Calculated properties

According to r2SCAN+rVV10, a short-circuited TiN(111)/Al₀.₆₇Sc₀.₃₃N(0001)/TiN(111) capacitor with a wurtzite film and Ti-terminated electrodes (8 cation planes thick, ordered alloy with zigzag chains of the rarer cation, rock-salt TiN strained to fit the film, abrupt single-domain model, polarized from bottom to top, with one added H atom in the top electrode, one per 55 Å², neutral cell, planes counted from the interface that the polarization points away from) (remark: not checked against measurements; the electrode is strained by up to 5.6%) has a DOS(EF) of cation plane 1 of 0.059 per eV per cation, a DOS(EF) of cation plane 2 of 0.0069 per eV per cation, a DOS(EF) of cation plane 3 of 0.00075 per eV per cation, a DOS(EF) of cation plane 4 of 0.00010 per eV per cation, a DOS(EF) of cation plane 5 of 0.00017 per eV per cation and a DOS(EF) of cation plane 6 of 0.00081 per eV per cation.
At the r2SCAN+rVV10 level, a tetragonal-phase (P4mm) PbTiO₃ (001) capacitor with a SrO-ended SrRuO₃(001) lower electrode and an Ir(001) upper electrode, shorted (17 cation planes thick, ending in TiO2, cubic perovskite SrRuO3 and fcc Ir strained to fit the film, abrupt single-domain model, polarized away from the top interface, reached by spontaneous reversal from the opposite polarity, planes counted from the interface that the polarization points away from) (remark: not checked against measurements) shows a DOS(EF) of cation plane 1 of 0.14 per eV per cation, a DOS(EF) of cation plane 2 of 0.0050 per eV per cation, a DOS(EF) of cation plane 3 of 0.0045 per eV per cation, a DOS(EF) of cation plane 4 of 0.00030 per eV per cation, a DOS(EF) of cation plane 5 of 0.00018 per eV per cation and a DOS(EF) of cation plane 6 of 2.6e-05 per eV per cation.